## hydroxylated monoclinic HfO2(-111) surface (2.3 terminal OH/nm², 2.3 bridging OH/nm²), O atom (in C12H27HfO3; bonded to C and Hf) of the adsorbed product of the step O-H* + Hf(OtBu)4 → O-Hf(OtBu)3* + tBuOH, at a coverage of 0.76/nm²
PBEsol ΔSCF on r2SCAN+rVV10 geometries results
remark: not checked against measurements; the product may have lower forms
core-level O 1s binding-energy shift (relative to O bonded to C and Hf in gaseous Hf(OtBu)4): -0.06 eV

## F(ads) on NiSi(111), Ni/Si-terminated
rev-vdW-DF2 results
remark: this method missed its lab check on binding energies
Gibbs free energy change on adsorption (harmonic) at 200 °C and 10 Pa: -4.63 eV
Gibbs free energy change on adsorption (harmonic) at 300 °C and 10 Pa: -4.42 eV
Gibbs free energy change on adsorption (harmonic) at 400 °C and 10 Pa: -4.21 eV

## amorphous Al2O3 on amorphous SiO2, O atom (bonded to 1 H at 0.98 Å, 1 Si at 1.67 Å and 1 Al at 1.95 Å; bonded to the added H; 1.0 Å into the amorphous Al2O3 from the interface) at an O vacancy with added H (charge +3; 1.9 Å into the amorphous Al2O3 from the interface) in a stack
r2SCAN ΔSCF on HSE06 geometries results
remark: atoms' shifts narrowly missed their lab check; one small model of the interface; includes a wider rearrangement of the stack; atoms move off their sites; the passivant doesn't stay bonded at the defect
EB − ⟨EB⟩ for O 1s (average taken inside the amorphous Al2O3 without the defect): 3.48 eV

## rock-salt magnesia, Re_Mg
hybrid DFT (HSE06) results
remark: spin-orbit coupling matters here, and is left out; less sure for a partly filled d or f shell; the host's gap may be too narrow
transition level ε(+3/+2) measured from the VBM: 1.11 eV
transition level ε(+3/+2) measured down from the CBM: 5.43 eV
transition level ε(+2/+1) measured from the VBM: 3.61 eV
transition level ε(+2/+1) measured down from the CBM: 2.93 eV
transition level ε(+1/0) measured from the VBM: 4.60 eV
transition level ε(+1/0) measured down from the CBM: 1.94 eV

## a-Al2O3 (7.2 OH/nm²), reaction O-H* + MoCp2H2 → O-MoH2(C5H5)* + CpH (MoCp2H2 = bis(cyclopentadienyl)dihydridomolybdenum) at a full inhibitor layer of acetylacetone (enol) (bound by Hacac + OH* → C5H7O2* + H2O; 3.6 per nm²), less one molecule per cell,, 1.11 nm² surface unit cell
r2SCAN+rVV10 results
remark: an unconfirmed saddle; one patch of a glass that a learned potential made; the slab has a lower form
reacting H-C distance at the transition state: 1.28 Å
reacting Mo-O distance at the transition state: 1.97 Å
reacting O-H distance at the transition state: 1.33 Å
shortest of the 5 reacting Mo–C distances at the transition state: 2.34 Å
TS Mo–C distance (reacting, longest of 5): 3.43 Å

## a-SiO2 (4.1 OH/nm²), reaction [CHO2]* + Ru(tmm)(CO)3 → [CHO2]Ru(tmm)(CO)2* + CO (Ru(tmm)(CO)3 = tricarbonyl(trimethylenemethane)ruthenium) at a full inhibitor layer of HCOOH (bound by HCOOH + OH* → CHO2* + H2O; 4.1 per nm²), in-plane cell area 1.45 nm², pressure of the gas 10 Pa
transition-state theory on ωB97M-V//r2SCAN+rVV10 results
remark: not checked against measurements; an unconfirmed saddle; one patch of a glass that a learned potential made; the separated products may be too high; the slab has a lower form; with estimated vibrations
log10 of the net turnover frequency in s⁻¹ at 150 °C, neglecting competing reactions: -16.9
log10 of the net turnover frequency in s⁻¹ at 250 °C, neglecting competing reactions: -14.0
log10 of the net turnover frequency in s⁻¹ at 350 °C, neglecting competing reactions: -12.0

## F-atom loss on electron ionization of gaseous SnF3I (products: SnF2I⁺ + F + 2 e⁻)
CCSD(T)//ωB97X-D3(BJ) results
remark: not checked against measurements
thermochemical reaction threshold ΔE(0 K): 13.53 eV

## formation of [HfF3(OH)3]²⁻ from [HfF2(OH)4]²⁻ and HF in aqueous solution with release of H2O
ωB97M-V/SMD//B3LYP-D4 with 12 explicit outer waters plus a DLPNO-CCSD(T) correction found without them results
remark: not checked against measurements, and ωB97M-V/SMD's mean absolute error on binding constants is 1.8 log units
log K at 25 °C: 8.7

## Al (aluminum) (#225), pure shear stress on the (001) plane in the [100] direction
RPBE results
remark: past the first instability in r2SCAN
true (Cauchy) shear stress when sheared by 17.5%: 4.11 GPa
true (Cauchy) shear stress when sheared by 21%: 3.98 GPa

## Hf0.5Zr0.5O2 in the polar orthorhombic Pca2_1 structure with La replacing 3.12% and Y replacing 3.12% of the cations, charge-balanced by vacancies on 1.56% of the O sites, zero stress, single Hf15Zr15LaYO63 SQS cell, homogeneous polarization switching with polar and spacer layers interchanged
HSE06 on r2SCAN+rVV10 geometries results
remark: not checked against measurements; the band's highest image may be no saddle; may be too low, as this method's own top may lie elsewhere; another path to the same state is lower
energy barrier for polarization reversal: 41.5 meV per formula unit

## transition state in the aqueous oxidation of the Ge-H bond of Ge(GeH3)(OH)2-H (a cluster model of germanium) by H2O2, 3 further explicit waters, etchant at 1 mol/L, one-step oxidation; at this point: Ge-O forms, H-O forms, Ge-H breaks, O-O breaks and 4 H transfers
ωB97M-V/SMD//B3LYP-D4 results
remark: probably too high, as this functional overestimates saddles with a long O-O bond
Wiberg bond order between the central Ge and the leaving H: 0.57
IAO charge on the central Ge atom: 1.06 e
leaving-hydrogen IAO charge: 0.01 e
WBI of the forming Ge–O bond: 0.11

## TaN (tantalum mononitride) (#187), freestanding 1.88-nm-thick (0001)-oriented thin film, 13 atomic layers, Ta-terminated on both sides, T = 300 K, transport along [11-20], projected onto atomic spheres
DFT (r2SCAN) results
remark: magnetic here, unlike the bulk, perhaps spuriously; functionals differ widely on its moments; another spin state competes
fraction of the ballistic conductance carried by layer 7 from the top (Ta): 2.0 %